crystal, system, functional, remark, result
low-density amorphous InGaZnO4 (4.75 g/cm³), "O atom (bonded to 1 In, 1 Ga and 1 Zn; 3.65 Å from the defect) at interstitial H (charge -1; as a hydroxyl; nearest metals Zn at 2.5 Å, Zn at 2.5 Å, Zn at 3.2 Å, Ga at 3.6 Å and In at 3.6 Å)", DFT-r2SCAN, "not checked against measurements; a learned potential made the glass; metals trap two of the electrons, and in HSE06 such forms are almost never as stable as charge +1; without the cell's charged background, about 0.2 eV higher per unit of positive charge; with the core hole its sign may differ", "O 1s binding energy shift without final-state effects, relative to the O average in the defect-free film -0.17 eV; change in the atom's initial-state O 1s binding energy on introducing the defect -0.13 eV"
"amorphous mixed oxide of indium, gallium and zinc in the atomic proportions 10:1:1", "O atom (neighbours In at 2.11 Å (which has 4 O), In at 2.19 Å (6 O), In at 2.20 Å (5 O); 3.16 Å from the defect) at an O vacancy holding one H (charge -1; as H on metal; the missing O was bonded to 3 In; nearest metals In at 2.1 Å, In at 2.2 Å, In at 2.4 Å, Ga at 2.9 Å and In at 3.5 Å)", DFT-r2SCAN, "not checked against measurements; a learned potential made the glass; it may ionize in a larger cell; metals trap two of the electrons, and in HSE06 such forms are almost never as stable as charge +1; includes a lasting rearrangement of the glass; without the cell's charged background, about 0.2 eV higher per unit of positive charge; with the core hole its sign may differ", "O 1s binding energy shift without final-state effects, relative to the O average in the defect-free film -0.28 eV; change in the atom's initial-state O 1s binding energy on introducing the defect -0.71 eV"
amorphous Ga2O3, "O atom (bonded to 3 Ga; 3.45 Å from the defect) (the lower in shift of 2 such) at an O vacancy holding one H (charge -1; as H on metal; the missing O was bonded to 4 Ga; nearest metals Ga at 1.2 Å, Ga at 1.5 Å, Ga at 3.2 Å, Ga at 3.4 Å and Ga at 3.4 Å)", DFT-r2SCAN, "not checked against measurements; a learned potential made the glass; metals trap two of the electrons, and in HSE06 such forms are almost never as stable as charge +1; without the cell's charged background, about 0.2 eV higher per unit of positive charge; with the core hole its sign may differ", "O 1s binding energy shift without final-state effects, relative to the O average in the defect-free film -0.37 eV; change in the atom's initial-state O 1s binding energy on introducing the defect 0.00 eV"
"amorphous mixed oxide of indium, gallium and zinc in the atomic proportions 1:1:2", "O atom (bonded to 1 In and 3 Zn; 3.83 Å from the defect) at an O vacancy (charge 0; the missing O was bonded to 2 In and 1 Ga; nearest metals In at 2.0 Å, In at 2.4 Å, Ga at 2.6 Å, Zn at 3.1 Å and In at 3.8 Å)", DFT-r2SCAN, not checked against measurements; a learned potential made the glass; with the core hole its sign may differ, "O 1s binding energy shift without final-state effects, relative to the O average in the defect-free film 0.06 eV; change in the atom's initial-state O 1s binding energy on introducing the defect -0.29 eV"
"amorphous mixed oxide of indium, gallium and zinc in the atomic proportions 2:1:1", "O atom (bonded to 2 In and 2 Ga; 3.06 Å from the defect) at interstitial H (charge +1; as a hydroxyl; nearest metals In at 2.5 Å, Ga at 2.7 Å, In at 2.7 Å, In at 2.8 Å and In at 3.1 Å)", DFT-r2SCAN, "not checked against measurements; a learned potential made the glass; without the cell's charged background, about 0.2 eV higher per unit of positive charge; with the core hole its sign may differ", "O 1s binding energy shift without final-state effects, relative to the O average in the defect-free film 0.38 eV; change in the atom's initial-state O 1s binding energy on introducing the defect 0.09 eV"
amorphous In2O3, "O atom (bonded to 3 In; 3.04 Å from the defect) at an O vacancy holding one H (charge -1; as H on metal; the missing O was bonded to 3 In; nearest metals In at 1.8 Å, In at 1.9 Å, In at 2.2 Å, In at 3.5 Å and In at 3.5 Å)", DFT-r2SCAN, "not checked against measurements; a learned potential made the glass; it may ionize in a larger cell; metals trap two of the electrons, and in HSE06 such forms are almost never as stable as charge +1; without the cell's charged background, about 0.2 eV higher per unit of positive charge; with the core hole its sign may differ", "O 1s binding energy shift without final-state effects, relative to the O average in the defect-free film 0.16 eV; change in the atom's initial-state O 1s binding energy on introducing the defect 0.30 eV"
"amorphous mixed oxide of indium, gallium and zinc in the atomic proportions 1:2:1", "O atom (bonded to 1 In, 1 Ga and 2 Zn; 3.76 Å from the defect) at an O vacancy (charge +2; the missing O was bonded to 1 In and 2 Ga; nearest metals In at 1.8 Å, Ga at 2.1 Å, Ga at 2.9 Å, Zn at 3.2 Å and Ga at 3.3 Å)", DFT-r2SCAN, "not checked against measurements; a learned potential made the glass; without the cell's charged background, about 0.2 eV higher per unit of positive charge; with the core hole its sign may differ", "O 1s binding energy shift without final-state effects, relative to the O average in the defect-free film 0.53 eV; change in the atom's initial-state O 1s binding energy on introducing the defect 0.09 eV"
Hf0.5Zr0.5O2/SiO2/Si(001), model's only O atom bonded to one Hf and one Si in the amorphous Hf0.5Zr0.5O2 in a stack, PBEsol on HSE06 geometries, atoms' shifts narrowly missed their lab check; one small model of the interface; includes this model's interface dipole, initial-state O 1s binding-energy shift (relative to the mean line inside the amorphous SiO2 on the channel's upper face) -0.11 eV
amorphous InGaO_x (In/Ga = 3/1), "O atom (bonded to 2 In and 1 Ga; 2.69 Å from the defect) at an O vacancy holding one H (charge +1; as H on metal; the missing O was bonded to 3 In and 1 Ga; nearest metals In at 2.1 Å, In at 2.4 Å, In at 2.5 Å, Ga at 3.2 Å and Ga at 3.4 Å)", DFT-r2SCAN, "not checked against measurements; a learned potential made the glass; includes a lasting rearrangement of the glass; without the cell's charged background, about 0.2 eV higher per unit of positive charge; with the core hole its sign may differ", "O 1s binding energy shift without final-state effects, relative to the O average in the defect-free film -0.18 eV; change in the atom's initial-state O 1s binding energy on introducing the defect 0.18 eV"